According to r2SCAN, Sr2Nb5O9 (P4/mmm) has a rigidity modulus of 109 GPa and an elastic modulus of 276 GPa.
At the r2SCAN+U level, FeNbO4 (No. 12) shows a rigidity modulus of 61 GPa and an elastic modulus of 165 GPa.
At the r2SCAN level, Fe2CoCu (No. 139) shows a rigidity modulus of 71 GPa and an elastic modulus of 188 GPa.
At the r2SCAN level, Zr4GaP (No. 124) shows a rigidity modulus of 83 GPa and an elastic modulus of 204 GPa.
According to r2SCAN+rVV10, Ba4GeP4 (No. 218) has a rigidity modulus of 23 GPa and an elastic modulus of 59 GPa.
At the r2SCAN level, Mn2InMo3Se8 (No. 166) shows a rigidity modulus of 23 GPa and an elastic modulus of 63 GPa.
According to r2SCAN, W3Al8 (No. 12) has a rigidity modulus of 121 GPa and an elastic modulus of 290 GPa.
At the r2SCAN+rVV10 level, Ni2Sb3Te (No. 6) shows a rigidity modulus of 47 GPa and an elastic modulus of 121 GPa.
According to r2SCAN, Cu2MgSiSe2S2 (No. 31) has a rigidity modulus of 28 GPa and an elastic modulus of 74 GPa.
At the r2SCAN level, Ag2CdGeS4 (No. 33) shows a rigidity modulus of 16 GPa and an elastic modulus of 43 GPa.
At the r2SCAN+rVV10 level, Sr3AlSb3 (Cmce) shows a rigidity modulus of 21 GPa and an elastic modulus of 54 GPa.
According to r2SCAN+U, Ca2GeV2O8 (C2/m) has a rigidity modulus of 56 GPa and an elastic modulus of 149 GPa.
According to r2SCAN+rVV10, CaGeTe2 (No. 6) has a rigidity modulus of 19 GPa and an elastic modulus of 49 GPa.
At the r2SCAN+rVV10 level, La4ThSbTe4 (No. 87) shows a rigidity modulus of 26 GPa and an elastic modulus of 69 GPa.
At the r2SCAN level, Ag5Al3 (No. 38) shows a rigidity modulus of 40 GPa and an elastic modulus of 106 GPa.
At the r2SCAN level, SrAu5Cd (No. 119) (spin-unpolarized) shows a rigidity modulus of 21.1 GPa and an elastic modulus of 59.1 GPa.
At the r2SCAN level, Mg6N3I2Br (P-3m1) shows a rigidity modulus of 47 GPa and an elastic modulus of 116 GPa.
According to r2SCAN+rVV10, NdScCl3 (C2/m) has a rigidity modulus of 16 GPa and an elastic modulus of 41 GPa.
According to r2SCAN, Pb2Y2O7 (Fd-3m) has a rigidity modulus of 79 GPa and an elastic modulus of 202 GPa.
At the r2SCAN level, Fe3Ir5 (No. 65) shows a rigidity modulus of 140 GPa and an elastic modulus of 360 GPa.
According to r2SCAN, Cd4BeSe5 (I-4) has a rigidity modulus of 20 GPa and an elastic modulus of 54 GPa.
At the r2SCAN level, Nb10C7 (C2/m) shows a rigidity modulus of 137.7 GPa and an elastic modulus of 346 GPa.
At the r2SCAN level, InGaTeO6 (No. 150) shows a rigidity modulus of 82 GPa and an elastic modulus of 214 GPa.
At the r2SCAN level, Mo12NiSi3 (No. 47) shows a rigidity modulus of 139 GPa and an elastic modulus of 354 GPa.
At the r2SCAN+rVV10 level, PbHoCuSe3 (Pnma) shows a rigidity modulus of 27 GPa and an elastic modulus of 71 GPa.
According to r2SCAN, BeAl2SiN4 (No. 31) has a rigidity modulus of 149 GPa and an elastic modulus of 364 GPa.
At the r2SCAN level, Ba6PtAg (No. 163) shows a rigidity modulus of 6 GPa and an elastic modulus of 16 GPa.
At the r2SCAN+rVV10 level, Cs2RbAg3P2 (No. 166) shows a rigidity modulus of 7 GPa and an elastic modulus of 19 GPa.
At the r2SCAN level, Bi2(SO4)3 (No. 15) shows a rigidity modulus of 28 GPa and an elastic modulus of 69 GPa.
According to r2SCAN, NiCu2Zn (No. 123) has a rigidity modulus of 71 GPa and an elastic modulus of 186 GPa.
According to r2SCAN, HfZrSb (No. 62) has a rigidity modulus of 53 GPa and an elastic modulus of 140 GPa.
At the r2SCAN+rVV10 level, YCu2ScTe4 (P2/m) shows a rigidity modulus of 26 GPa and an elastic modulus of 66 GPa.